Calculated properties

When CoH(PF$_{3}$)$_{4}$* → CoH(PF$_{3}$)$_{3}$* + PF$_{3}$* on Co/Si-terminated CoSi$_{2}$(110) is calculated with r2SCAN+rVV10//rev-vdW-DF2 (remark: the same calculation in rev-vdW-DF2 missed its lab check), the reaction barrier measured from the adsorbed reactant is 1.68 eV and the apparent activation barrier, referenced to the gas-phase reactant is 1.03 eV.
When the reaction CH3OH* → CH3O* + H* on Rh(111) precovered with 1.9 (Cp) per nm² (1.57 nm² cell) is calculated with optB88-vdW//rev-vdW-DF2 (remark: the same calculation in rev-vdW-DF2 missed its lab check on clean surfaces' barriers), the reaction barrier measured from the adsorbed reactant is 0.70 eV and the activation energy of the reverse reaction from the separately adsorbed products is 0.77 eV.
When the dissociation of adsorbed SiH$_{3}$Cl into adsorbed SiH$_{3}$ and Cl on F-covered, Si-terminated tetragonal MoSi$_{2}$(112) (16.9 F nm⁻²) (supercell area of 1.24 nm²) is calculated with r2SCAN+rVV10//rev-vdW-DF2 (remark: the same calculation in rev-vdW-DF2 missed its lab check on clean surfaces' barriers; the surface itself rearranges; the layer has a lower arrangement that the search missed; may include a further rebuilding of the surface), the reaction barrier measured from the adsorbed reactant is 2.80 eV.
We ran r2SCAN+rVV10//rev-vdW-DF2 on SiHCH$_{3}$* → CH$_{3}$* + SiH* on Si/Ti-terminated Ti$_{5}$Si$_{3}$(0001) (remark: the same calculation in rev-vdW-DF2 missed its lab check; run without spin, with rev-vdW-DF2's change with spin added; the program warned about an electronic state; the barrier may be too low, as DFT didn't follow the whole path) and found that its reaction barrier measured from the adsorbed reactant is 1.14 eV.
We ran RPBE//rev-vdW-DF2 on the reaction Ni(CH2CHCH2)(Cp)* → Ni(cyclo[CCHCHCHCH])(CH2CHCH2)* + H* on Al/Ni-terminated NiAl(110) precovered with 3.0 (Cp) per nm² (supercell area of 1.64 nm²) (remark: the reactant is unbound in this method, so this means little) and found that its reaction barrier measured from the adsorbed reactant is 2.56 eV.
We ran RPBE//rev-vdW-DF2 on the reaction NbI5* → NbI4* + I* on Si-terminated NbSi2(10-12) precovered with 9.8 H per nm² (1.53 nm² cell) (remark: the surface itself rearranges; the layer rearranges into a higher form than its reference, and a lower one may exist) and found that its reaction barrier measured from the adsorbed reactant is 0.14 eV and its difference in gas-referenced transition-state energy between the covered and clean surfaces (covered − clean) is 1.35 eV.
We ran optB88-vdW//rev-vdW-DF2 on Ir(acac)3* → Ir(acac)2* + acac* on H-precovered Ir(211) (5.5 H/nm²) (1.82 nm² cell, acac: acetylacetonate) (remark: the same calculation in rev-vdW-DF2 missed its lab check on clean surfaces' barriers; DFT didn't follow the whole path) and found that its reaction barrier measured from the adsorbed reactant is 1.21 eV.
We ran optB88-vdW//rev-vdW-DF2 on the reaction Ru(MeCp)2* → Ru(cyclo[C(CH2)CHCHCHCH])(MeCp)* + H* on Ru(0001) precovered with 7.5 O per nm² (1.59 nm² cell) (remark: the same calculation in rev-vdW-DF2 missed its lab check on clean surfaces' barriers; the barrier may be too high, as the path starts above the reactants' lowest state) and found that its reaction barrier measured from the adsorbed reactant is 0.99 eV and its difference in gas-referenced transition-state energy between the covered and clean surfaces (covered − clean) is 0.29 eV.